Simulation summary

Crystal; Space group; Theory; Result
InNbF6; R-3m; DFT (r2SCAN); "hole mass (in the ab plane) 1.4 m_e; hole mass (along c) 1.5 m_e"
Cs2RhOCl5; Cmcm; r2SCAN+rVV10; "hole mass (along c) 14 m_e; hole mass (along a) 42 m_e"
HfSnS3; P21/m; r2SCAN+rVV10; "hole mass (at 11° from a) 0.19 m_e; hole mass (at 11° from the normal to the ab plane) 0.96 m_e; hole mass (along b) 1.2 m_e"
Rb2ZrTe3O12; R-3m; DFT (r2SCAN); "hole mass (in the ab plane) 6.1 m_e; hole mass (along c) 1.4 m_e"
C22H20Br2N4O6S2; P-1; r2SCAN+rVV10; hole mass (at 2° from [10−1]) 2.2 m_e
CrAlP; I4mm; DFT (r2SCAN); hole mass (in the ab plane) 0.53 m_e
Ca6N3H2I; P-3m1; DFT (r2SCAN); hole mass (in the ab plane) 0.94 m_e
SrGa2O4 (strontium gallate); I-42d; DFT (r2SCAN); "hole mass (in the ab plane) 6.9 m_e; hole mass (along c) 5.3 m_e"
SrAgBr6; P-1; r2SCAN+rVV10; "hole mass (at 12° from [11−1]) 1.2 m_e; hole mass (at 22° from the normal to the bc plane) 15 m_e; hole mass (at 7° from [1−1−1]) 21 m_e"
Y2GeO5 (yttrium oxyorthogermanate); P21/c; DFT (r2SCAN); "hole mass (at 3° from c) 1.5 m_e; hole mass (along b) 4.8 m_e"
3R-tantalum disulphide; -; r2SCAN+rVV10; "hole mass (in the ab plane) 1.1 m_e; hole mass (along c) 8.1 m_e"
C16H14BrNO2; P21; r2SCAN+rVV10; "hole mass (along b) 27 m_e; hole mass (at 2° from a) 32 m_e"
Cs3Ba2NpS6; C2/m; r2SCAN+rVV10; hole mass (along a) 3.5 m_e
Pd(PO4)(OH); P-1; DFT (r2SCAN); "hole mass (at 10° from [11−1]) 1.5 m_e; hole mass (at 28° from [101]) 3.6 m_e; hole mass (at 20° from the normal to the ac plane) 9.0 m_e"
Tm2H2BrCl3; P3m1; r2SCAN+rVV10; "hole mass (in the ab plane) 2.0 m_e; hole mass (along c) 2.5 m_e"
CoPtF6; P-31c; r2SCAN+U; "hole mass (in the ab plane) 9.6 m_e; hole mass (along c) 6.9 m_e"
AgHgPuO5; C2/c; DFT (r2SCAN); "hole mass (at 8° from a) 2.8 m_e; hole mass (at 8° from the normal to the ab plane) 4.4 m_e; hole mass (along b) 5.9 m_e"
Ba5O(PO4)3; P63/m; DFT (r2SCAN); "hole mass (in the ab plane) 27 m_e; hole mass (along c) 6.0 m_e"
Ce4MgTi3O12; P-1; r2SCAN+U; "hole mass (at 12° from [11−1]) 5.1 m_e; hole mass (at 21° from [011]) 6.2 m_e; hole mass (at 23° from a) 21 m_e"
K2AuSb; Cmcm; r2SCAN+rVV10; "hole mass (along c) 1.3 m_e; hole mass (along b) 1.6 m_e; hole mass (along a) 2.3 m_e"
Ba4PdTi2O10; Cmce; DFT (r2SCAN); "hole mass (along a) 1.4 m_e; hole mass (along c) 7.2 m_e; hole mass (along b) 18 m_e"
Rb2In4O7; P-31m; DFT (r2SCAN); "hole mass (in the ab plane) 2.9 m_e; hole mass (along c) 5.0 m_e"
Cr2VO5; I41/amd; r2SCAN+U; "hole mass (in the ab plane) 0.89 m_e; hole mass (along c) 1.8 m_e"
BaAg6O4; Pnna; DFT (r2SCAN); "hole mass (along b) 2.0 m_e; hole mass (along a) 2.8 m_e; hole mass (along c) 4.0 m_e"
FrLu3F10; P3m1; DFT (r2SCAN); hole mass (along c) 2.2 m_e
Sr4TiN4; P-1; DFT (r2SCAN); "hole mass (at 25° from [11−1]) 1.1 m_e; hole mass (at 21° from [1−10]) 1.4 m_e; hole mass (at 15° from [1−11]) 4.0 m_e"
Ag2TeSe2S; Cc; r2SCAN+rVV10; "hole mass (along b) 0.30 m_e; hole mass (at 13° from [101]) 0.94 m_e; hole mass (at 9° from [10−1]) 1.3 m_e"
LaMoO4; P4/nbm; r2SCAN+U; "hole mass (in the ab plane) 1.8 m_e; hole mass (along c) 0.92 m_e"
KLiSrBr4; P21/m; r2SCAN+rVV10; "hole mass (along b) 0.46 m_e; hole mass (at 5° from the normal to the bc plane) 6.6 m_e; hole mass (at 5° from c) 11 m_e"
C12H26N2O10; P-1; r2SCAN+rVV10; hole mass (at 18° from [011]) 26 m_e
K4HCl3; Cmmm; r2SCAN+rVV10; hole mass (along c) 2.5 m_e
Rb2Hg3Se4; Ibam; r2SCAN+rVV10; "hole mass (along c) 1.5 m_e; hole mass (along a) 3.0 m_e; hole mass (along b) 4.1 m_e"